[r2SCAN+rVV10 with HSE06 band edges] AgAuTeSe3 (#11), silver monovacancy: transition level above valence band (0/-1) = 0.02 eV, transition level below conduction band (0/-1) = 0.21 eV
[r2SCAN with HSE06 band edges] YTa3O9 (yttrium tantalum oxide) (#11), yttrium monovacancy (remark: By its imaginary polar vibration the perfect crystal would distort at 0 K, and these numbers are for the undistorted form): transition level above valence band (+1/-3) = 1.09 eV, transition level below conduction band (+1/-3) = 3.80 eV
[DFT-HSE06] baddeleyite-type NbON, oxygen on the nitrogen site: transition level above valence band (+1/0) = 2.74 eV, transition level below conduction band (+1/0) = 0.02 eV
[r2SCAN+rVV10 with HSE06 band edges] GeSb4S7 (#11), antimony self-interstitial (remark: further charges may be stable): transition level above valence band (+3/-1) = 1.12 eV, transition level below conduction band (+3/-1) = 0.51 eV, transition level above valence band (-1/-2) = 1.49 eV, transition level below conduction band (-1/-2) = 0.14 eV
[DFT-HSE06] ordered AgIn0.5Ga0.5O2 (#164), indium monovacancy: transition level above valence band (-1/-2) = 0.71 eV, transition level below conduction band (-1/-2) = 1.04 eV, transition level above valence band (-2/-3) = 1.10 eV, transition level below conduction band (-2/-3) = 0.65 eV
[r2SCAN+rVV10 with HSE06 band edges] InAl2As3 (indium aluminum arsenide) (#9), aluminum monovacancy, site 4a at 0.0 0.25 0.5 (remark: further charges may be stable): transition level above valence band (+1/-3) = 1.00 eV, transition level below conduction band (+1/-3) = 1.04 eV
[r2SCAN with HSE06 band edges] SrY2O4 (strontium yttrium oxide) (#227), yttrium monovacancy: transition level above valence band (+1/0) = 0.95 eV, transition level below conduction band (+1/0) = 4.33 eV, transition level above valence band (-2/-3) = 1.88 eV, transition level below conduction band (-2/-3) = 3.39 eV
[DFT-HSE06] Sc2GeTe4 (#12), hydrogen interstitial: transition level above valence band (+1/-1) = 0.32 eV, transition level below conduction band (+1/-1) = 0.48 eV
[DD-RSH-CAM] ZnIn2TeSe3 (P1), Zn vacancy (remark: further charges may be stable): transition level above valence band (+2/0) = 0.20 eV, transition level below conduction band (+2/0) = 1.78 eV, transition level above valence band (0/-1) = 0.71 eV, transition level below conduction band (0/-1) = 1.27 eV, transition level above valence band (-1/-2) = 1.06 eV, transition level below conduction band (-1/-2) = 0.92 eV
[DFT-HSE06] M-type HoTaO4, oxygen monovacancy, site 8f at 0.24 0.47 0.21 (remark: 4f levels left out): transition level above valence band (+2/+1) = 3.56 eV, transition level below conduction band (+2/+1) = 2.15 eV, transition level above valence band (+1/0) = 3.86 eV, transition level below conduction band (+1/0) = 1.86 eV, transition level above valence band (0/-1) = 5.18 eV, transition level below conduction band (0/-1) = 0.54 eV
[r2SCAN with HSE06 band edges] Li4SrP2 (R-3m), interstitial Li: transition level above valence band (+1/0) = 1.62 eV, transition level below conduction band (+1/0) = 0.03 eV
[DFT-HSE06] MgCN2 (#166), substitutional silicon impurity at the nitrogen site (remark: further charges may be stable): transition level above valence band (+3/+1) = 1.51 eV, transition level below conduction band (+3/+1) = 3.58 eV, transition level above valence band (+1/0) = 2.38 eV, transition level below conduction band (+1/0) = 2.70 eV, transition level above valence band (0/-1) = 2.95 eV, transition level below conduction band (0/-1) = 2.13 eV
[DFT-HSE06] spinel ZnIn2O4, hydrogen interstitial: transition level above valence band (+1/0) = 2.92 eV, transition level below conduction band (+1/0) = 0.03 eV
[r2SCAN with HSE06 band edges] In2SnO5 (Cmcm), Sn vacancy: transition level above valence band (+1/0) = 1.11 eV, transition level below conduction band (+1/0) = 1.81 eV, transition level above valence band (0/-1) = 1.50 eV, transition level below conduction band (0/-1) = 1.43 eV
[DFT-HSE06] tetradymite Bi2Te2S, substitutional fluorine impurity at the tellurium site (remark: further charges may be stable): transition level above valence band (+1/0) = 0.78 eV, transition level below conduction band (+1/0) = 0.00 eV
[DFT-HSE06] 1T-ZrS2, substitutional aluminum impurity at the zirconium site: transition level above valence band (+1/-1) = 0.36 eV, transition level below conduction band (+1/-1) = 1.31 eV
[DFT-HSE06] RbSbBrF3 (#2), substitutional tin impurity at the antimony site (remark: further charges may be stable): transition level above valence band (+1/-1) = 1.72 eV, transition level below conduction band (+1/-1) = 3.06 eV
[DFT-HSE06] Y3ScO6 (R-3), N on O's site, site 18f at 0.03 0.21 0.4: transition level above valence band (+3/+2) = 1.19 eV, transition level below conduction band (+3/+2) = 5.00 eV, transition level above valence band (0/-1) = 2.36 eV, transition level below conduction band (0/-1) = 3.82 eV
[r2SCAN with HSE06 band edges] Li3HoSb2 (lithium holmium antimonide) (#164), antimony monovacancy (remark: further charges may be stable; 4f levels left out): transition level above valence band (+1/0) = 0.13 eV, transition level below conduction band (+1/0) = 0.01 eV
[DFT-HSE06] P2N6H10S (#14), substitutional bromine impurity at the sulfur site: transition level above valence band (+1/-1) = 2.70 eV, transition level below conduction band (+1/-1) = 2.95 eV
[r2SCAN with HSE06 band edges] thortveitite-type Sc2Ge2O7, oxygen monovacancy, site 2c at 0 0 0.5 (remark: further charges may be stable; The perfect crystal gains by a distortion that a defect or a carrier set off in another calculation, so it is probably unstable at 0 K, and these numbers are for the undistorted form): transition level above valence band (+2/0) = 3.03 eV, transition level below conduction band (+2/0) = 3.30 eV
[DFT-HSE06] ordered ZnSiSb0.5As1.5 (#5), substitutional lithium impurity at the zinc site: transition level above valence band (0/-1) = 0.02 eV, transition level below conduction band (0/-1) = 1.36 eV
[DFT-HSE06] La3BeAlS7 (lanthanum beryllium aluminum sulfide) (#173), substitutional magnesium impurity at the lanthanum site: transition level above valence band (+1/-1) = 0.74 eV, transition level below conduction band (+1/-1) = 2.26 eV
[DD-RSH-CAM] Cd3Se2S (#9), substitutional lithium impurity at the cadmium site, site 4a at 0 0.08 0 (remark: further charges may be stable): transition level above valence band (+1/-1) = 0.39 eV, transition level below conduction band (+1/-1) = 1.81 eV
[r2SCAN with HSE06 band edges] Sr2Bi2O2Se3 (C2/m), F on Se's site, site 4i at 0.37 0 0.29 (remark: further charges may be stable): transition level above valence band (+1/-1) = 1.01 eV, transition level below conduction band (+1/-1) = 0.68 eV
[DD-RSH-CAM] Ca3InP3 (calcium indium phosphide) (#62), indium on the calcium site, site 4c at 0.27 0.25 0.29 (remark: further charges may be stable): transition level above valence band (+1/0) = 1.34 eV, transition level below conduction band (+1/0) = 0.48 eV, transition level above valence band (0/-1) = 1.51 eV, transition level below conduction band (0/-1) = 0.31 eV
[DFT-HSE06] c-BN, complex formed by a substitutional sulfur impurity at the nitrogen site and a substitutional carbon impurity at the boron site (remark: C_B–S_N(0) can rearrange into a lower defect; C_B–S_N can rearrange into a lower defect): transition level above valence band (+1/0) = 4.19 eV, transition level below conduction band (+1/0) = 1.60 eV
[r2SCAN with HSE06 band edges] K2CdO2 (potassium cadmium oxide) (#60), substitutional nitrogen impurity at the oxygen site: transition level above valence band (+1/0) = 0.83 eV, transition level below conduction band (+1/0) = 1.90 eV, transition level above valence band (0/-1) = 2.31 eV, transition level below conduction band (0/-1) = 0.41 eV
[DD-RSH-CAM] YMo2SbO9 (C2/c), Cr on Mo's site, site 8f at 0.25 0.19 0.7: transition level above valence band (0/-1) = 2.25 eV, transition level below conduction band (0/-1) = 3.21 eV, transition level above valence band (-1/-2) = 3.07 eV, transition level below conduction band (-1/-2) = 2.38 eV
[DFT-HSE06] P2Te2O9 (#9), substitutional manganese impurity at the tellurium site, site 4a at 0.03 0.47 0.06: transition level above valence band (-2/-3) = 4.72 eV, transition level below conduction band (-2/-3) = 0.35 eV
[DFT-HSE06] Sr2TaN3 (strontium tantalum nitride) (#15), substitutional sulfur impurity at the nitrogen site, site 8f at 0.17 0.34 0.37: transition level above valence band (+1/0) = 2.54 eV, transition level below conduction band (+1/0) = 0.98 eV, transition level above valence band (0/-1) = 2.93 eV, transition level below conduction band (0/-1) = 0.58 eV, transition level above valence band (-1/-2) = 3.35 eV, transition level below conduction band (-1/-2) = 0.16 eV
[r2SCAN with HSE06 band edges] ordered Cd0.2Zn0.8Se (#119), substitutional nitrogen impurity at the selenium site, site 4f at 0 0.5 0.65: transition level above valence band (0/-1) = 0.08 eV, transition level below conduction band (0/-1) = 2.03 eV